DFT results

We ran rev-vdW-DF2 on Al(CH3CH(CH2)CH3)(dmap) adsorbed on Al/Cu-terminated θ-CuAl2(101) (dmap: 1-dimethylamino-2-propoxide) and found that its C-O bond length within the adsorbate is 1.45 Å, its Al-N bond length within the adsorbate is 2.10 Å and its longest C-N bond length within the adsorbate is 1.49 Å. We ran HSE06 on r2SCAN geometries on C_Si at the C core of the basal 90° Shockley partial in SiC (P63mc, hexagonal) (4H polytype, Burgers vector 1/3⟨1-100⟩, line along ⟨11-20⟩, glide plane (0001), core structure: glide set, with the double-period reconstruction, one defect per 12.3 Å of line) (remark: not checked against measurements) and found that its most stable charge state (at the core, Fermi level at mid-gap) is 0.00 e and its most stable charge state (in the bulk, Fermi level at mid-gap) is 0.00 e. When N on O's site next to Zn on In's site in bixbyite In2O3 (Ia-3) (charge -1, spin 1/2, on the In site with 6 O at a mean 2.19 Å, about C1 symmetry, nucleus: O with 3 In at 2.13 to 2.22 Å and 1 Zn at 2.20 Å, 2.92 Å from the atom with the most spin) is calculated with hybrid DFT (HSE06), the principal ¹⁷O hyperfine value (smallest in size) is -3.15 MHz, the principal ¹⁷O hyperfine value (middle in size) is -3.76 MHz, the principal ¹⁷O hyperfine value (largest in size) is -16.0 MHz and the core-polarization part of the isotropic ¹⁷O hyperfine coupling is 3.02 MHz. When oxygen on a phosphorus site at a coherent twin boundary (CTB) on (111) in GaP (F-43m, cubic) (rotation twin, q = +1) is calculated with r2SCAN (VASP), the Bader charge of O (on the site nearest the fault plane) is -1.2 e, the shortest O-Ga distance (on the site nearest the fault plane) is 2.019 Å, the displacement of O off its site (on the site nearest the fault plane) is 0.42 Å, the Bader charge of O (far from the fault) is -1.2 e, the shortest O-Ga distance (far from the fault) is 2.027 Å and the displacement of O off its site (far from the fault) is 0.38 Å. We ran rev-vdW-DF2 on I adatom on free-standing monolayer 2H-MoSe2 (remark: not checked against measurements) and found that its binding energy of the free neutral atom to the sheet (positive if bound) is 0.76 eV. When the gas-phase dissociative electron attachment e⁻ + MgCp(NHtBu) → Mg(NHtBu) + Cp⁻ is calculated with PBE0-D3(BJ)//ωB97X-D3(BJ) (remark: not checked against measurements), the thermochemical threshold energy at 0 K is 1.73 eV. We ran rev-vdW-DF2 on Al(Me-amd)I2 on IrAl(110) terminated by both Al and Ir (Me-amd: N,N'-dimethylacetamidinate) (remark: this method missed its lab check on binding energies; an adsorbate has partly split; some starts fell apart, so it may be short-lived) and found that its harmonic free energy of adsorption at 10 Pa (400 °C) is -0.20 eV. When a pair made of a germanium substitutional on aluminum and a magnesium substitutional on aluminum in α-Al2O3 (R-3c, rhombohedral) (charge -1, spin 1/2, about C3 symmetry, nucleus: Al with 6 O at 1.83 to 1.99 Å, 2.83 Å from the atom with the most spin, mean of 3 alike) is calculated with PBEsol on HSE06 geometries (remark: this charge is never the stable one), the quadrupole coupling eQVzz/h of ²⁷Al is 2.91 MHz and the net spin on the atom (in its Voronoi cell) is 0.000 electrons. We ran PBE0-D3(BJ)//ωB97X-D3(BJ) on the gas-phase protolysis Al(CH3CH(CH3)O)(CH3)2 + CH3CH2OH → Al(CH3CH(CH3)O)(CH3CH2O)(CH3) + CH4 and found that its reaction enthalpy at 298 K is -134.7 kJ/mol. When P on O's site in β-Ga2O3 (C2/m) (charge -1, at a 3-fold site of O, Cs symmetry) is calculated with DFT (r2SCAN), the mean distance from P to 3 Ga neighbours (for the defect's P) is 2.237 Å and the net spin moment is 0 μB. We ran PBEsol ΔSCF on r2SCAN+rVV10 geometries on a surface Hf atom (bonded to 4 O and 2 H; 0.8 Å below the adsorbate-free surface's top heavy atom) beside reacted SiHMe3 (split into C3H9Si (on Hf and O) and H (on Hf)) on bare m-HfO2(001) surface (θ = 0.95 nm⁻²) (remark: its lab check passed, but had no case like this; the surface is metastable, as it has a lower form; other products may be lower; less sure for a transition metal in a compound) and found that its core-level Hf 4f7/2 binding-energy shift (relative to the substrate's own line) is 0.00 eV. We ran r2SCAN+rVV10 on the ligand transfer F* + Hacac → acac* + HF, which hands acac to a top Sr atom (originally bonded to 7 F) on SrF2 (111) surface (1.29 nm² surface cell) and found that its zero-point correction to the adsorption energy before reaction is 0.05 eV and its zero-point correction to the reaction energy (from the separated reactants to the separated products) is -0.06 eV.